At the PET-OMAD-S (machine-learned potential) level, TaSn2 (Fddd, no. 70) shows an E_form of -0.09 eV per atom.